{"formula": "Si at the Σ9 (221)[1-10] symmetric tilt grain boundary in bcc W", "case": "one solute atom per 0.90 nm²", "xc": "r²SCAN", "remark": "this method missed its lab check", "segregation energy at the preferred site with respect to the substitutional position in bulk W (negative = exothermic) [eV]": -2.10}